{"compound": "Y₃PSb₂", "space_group": "Fmmm", "method": "PBEsol", "bulk modulus B [GPa]": 72}
{"compound": "Y₃In₃Se₂S₄", "space_group": "P1", "method": "r2SCAN", "remark": "doubtful: this method may have relaxed the cell to another structure than the given one", "bulk modulus B [GPa]": 19}
{"compound": "Ge₃As₂P", "space_group": "C2/m", "method": "MACE-MPA-0+D3(BJ) (machine-learned potential)", "bulk modulus B [GPa]": 51}
{"compound": "CaLaYAg", "space_group": "P4mm", "method": "SevenNet-l3i5 (machine-learned potential)", "bulk modulus B [GPa]": 34}
{"compound": "KC₂N₅H₄O₆", "space_group": "P1", "method": "rVV10", "bulk modulus B [GPa]": 20}
{"compound": "RbKSc₂As₂O", "space_group": "I4mm", "method": "PBEsol", "bulk modulus B [GPa]": 36}
{"compound": "BaNiSi", "space_group": "P4/nmm", "method": "PBEsol", "bulk modulus B [GPa]": 23}
{"compound": "HgSnS", "space_group": "P21/m", "method": "PBEsol", "bulk modulus B [GPa]": 23}
{"compound": "ScCuS₂", "space_group": "P3m1", "method": "PBEsol", "bulk modulus B [GPa]": 97}
{"compound": "Ta₅Mo", "space_group": "P-3m1", "method": "EAM (force field)", "bulk modulus B [GPa]": 203}
{"compound": "LaC₈", "space_group": "P6/mmm", "method": "PBEsol", "bulk modulus B [GPa]": 184}
{"compound": "Ba2PtCu", "space_group": "R3m", "method": "PBEsol", "bulk modulus B [GPa]": 20}